TiNb2Se6 (R-3); rev-vdW-DF2; density of states within about 0.2 eV of the Fermi level: 0.558 states/eV per atom